DFT results

vdW-DF2 predicts that an antimony atom occupying a tungsten lattice site (Sb(W)) in WMo₂VTe₈ (space group No. 187) (1 of 4 replaced) (remark: doubtful: it includes the strain energy of another functional's geometry) has a substitution energy of 1.96 eV. SevenNet-0 (machine-learned potential) predicts that a lanthanum atom occupying a strontium lattice site (La(Sr)) in Sr₃Pt (space group No. 149) (1 of 18 replaced) has a substitution energy of 0.08 eV. HSE06 predicts that CsLiMgS₂ (space group No. 12) has a calculated widest gap near the Fermi level of 4.230 eV and a calculated gap between filled and empty levels of 4.230 eV. r2SCAN predicts that a platinum atom occupying a palladium lattice site (Pt(Pd)) (site 2 of 2) in Fe₃Pd₂ (space group No. 123) (12.5% Pt doping) has a density of states within about 0.4 eV of the Fermi level of 0.623 states/eV per atom, a spin polarisation near the Fermi level of -63.03 %, a net spin moment of the cell of 39.53 μB and a largest spin moment on one atom of 3.305 μB. r²SCAN+SOC predicts that a neutral vacancy on the phosphorus sublattice (V(P)) in Ba₄SnP (space group No. 123) (supercell of 24 atoms) has a density of states within about 0.4 eV of the Fermi level of 0.604 states/eV per atom. r2SCAN gives a bromine atom occupying a sulfur lattice site (Br(S)) (site 3 of 5) in Zn₆S₅Se (space group No. 8) (1 of 15 replaced) a lattice constant a of 6.721 Å, a lattice constant b of 3.881 Å, a lattice constant c of 19.17 Å, a mean distance from the doped site to its 4 nearest neighbours of 2.662 Å and a change in volume per atom of 3.027 %. MACE-MPA-0 (machine-learned potential) gives Cr₃Fe (space group No. 166) (remark: without LO-TO splitting) a highest zone-center phonon frequency of 287 cm-1. vdW-DF2 gives MnAl2Ga (space group P42/mnm) a density of states within about 0.4 eV of the Fermi level of 0.319 states/eV per atom, a spin polarisation near the Fermi level of 35.03 % and a largest spin moment on one atom of 1.005 μB. LDA gives a (100) film of Pd4Au5 (about 8 Å thick ({110} on the underlying cubic axes), with Ag for the outermost Au) a work function of 5.08 eV. HSE06 predicts that W₂OsTe₄ (space group No. 2) has a calculated band gap of 0.81 eV. HSE06 predicts that BeCu3Se2Te2 (space group C2) has a density of states within about 0.4 eV of the Fermi level of 0.463 states/eV per atom. r2SCAN predicts that the C14 Laves phase KNa₂ (101̄0) surface (6.3 Å thick film) has a density of states within about 0.2 eV of the Fermi level of 0.607 states/eV per atom.